compound, system, theory, remark, ²⁹Si a_iso [MHz], A_dip(²⁹Si) (A∥ = A_iso + 2A_dip) [MHz]
Si, "point defect Cr(i), charge +1, spin 5/2, about Td symmetry, nucleus: Si with 4 Si at 2.35 to 2.42 Å and 1 Cr at 2.75 Å, 2.75 Å from the atom with the most spin, mean of 6 alike", DD-PBE0 on HSE06 geometries, the isotropic part lacks core polarization, 1.51, -1.57
4H-CSi, "point defect Cr(Si), 4H polytype, charge -1, spin 3/2, on the quasi-cubic site of Si, about Cs symmetry, nucleus: Si with 4 C at 1.85 to 1.91 Å, 3.12 Å from the atom with the most spin, mean of 2 alike", DD-PBE0 on HSE06 geometries, the isotropic part lacks core polarization, -10.2, -0.69